Calculated properties

Within EAM (force field), Al₃NiTa₂ [R3̄m, rhombohedral] (remark: doubtful: it relaxed to a cell whose proportions differ from the given one's by over 8%; without LO-TO splitting) is found to have a top optical phonon of 452 cm⁻¹.
Within r2SCAN+D3(BJ), N₂NbZr [Pmmn, orthorhombic] is found to have a density of states within about 0.2 eV of the Fermi level of 0.395 states/eV per atom.
GeMgN₂ [R3̄m, rhombohedral] was studied in PET-OMAD-S (machine-learned potential), where its shear modulus (Hill average) equals 152.8 GPa, its Young's modulus (Hill average) equals 362.9 GPa, its elastic constant C11 equals 460.9 GPa, its elastic constant C12 equals 117.7 GPa, its elastic constant C13 equals 36.26 GPa and its elastic constant C33 equals 445.9 GPa.
Within SevenNet-0 (machine-learned potential), FePd₅V₂ [I4/mmm, tetragonal] (remark: without LO-TO splitting) is found to have a top optical phonon of 230 cm⁻¹.
GeSiTa₂ [P2/m, monoclinic] was studied in WC, where its density of states within about 0.2 eV of the Fermi level equals 0.418 states/eV per atom and its mean Fermi velocity equals 7.516 10⁵ m/s.
Within HISS, AsO₆SnTa [P312, trigonal] is found to have a calculated smallest direct gap of 3.512 eV and a hole mass (harmonic mean over directions) of 1.665 m_e.
LaLiMgPd₂ [F222, orthorhombic] was studied in DFT (LDA), where its density of states within about 0.4 eV of the Fermi level equals 0.443 states/eV per atom.
Within DFT-r2SCAN, PPt₃Y [P4mm, tetragonal] ((001)-plane biaxial strain: -3%) is found to have a lowest optical phonon at the zone centre (negative if imaginary) of 79.98 cm⁻¹.
Within EAM (force field), MoTi₂Zr [P4/mmm, tetragonal] (remark: doubtful: it relaxed to a cell whose proportions differ from the given one's by over 8%; without LO-TO splitting) is found to have a top optical phonon of 246 cm⁻¹.
Within DFT-HSE06, BaCaFeO₅Sr [Imm2, orthorhombic] (under an applied pressure of 8 GPa) (remark: doubtful: the cell isn't fully relaxed) is found to have a density of states within about 0.2 eV of the Fermi level of 0.075 states/eV per atom, a spin polarisation near the Fermi level of -54.92 % and a largest spin moment on one atom of 2.584 μB.
Within DFT-HSE06, BaSe₄SrTi [P2₁/m, monoclinic] is found to have a lattice constant a of 7.126 Å, a lattice constant b of 7.067 Å, a lattice constant c of 8.963 Å, a density of 4.558 g/cm³, a mean distance to the nearest neighbour of 2.606 Å and a β of the conventional cell of 108.1 °.
Within DFT-PBEsol, Zr2GaC [R3m] is found to have an energy of formation of -0.78 eV per atom.
AsGeMgO₈Sb [Cm, monoclinic] was studied in DFT-PBEsol, where its mean electron mass equals 0.33 electron masses.
CIn₂OV₄ [P3̄m1, trigonal] was studied in DFT-r2SCAN, where its calculated band gap equals 0.00 eV.
AlN₃Sc₂ [P2₁/m, monoclinic] was studied in DFT (LDA) (remark: doubtful), where its mean electron mass equals 0.30 electron masses.
GeIrPd [P6₃mc, hexagonal] was studied in DFT-PBEsol, where its elastic constant C33 equals 164.7 GPa, its elastic constant C44 equals 63.67 GPa, its Drude plasma energy (mean over directions) equals 5.468 eV, its Drude plasma energy (in the basal plane) equals 6.056 eV, its Drude plasma energy (along c) equals 4.042 eV and its resistivity times mean free path, ρλ (mean over directions) equals 12.46 10⁻¹⁶ Ω m².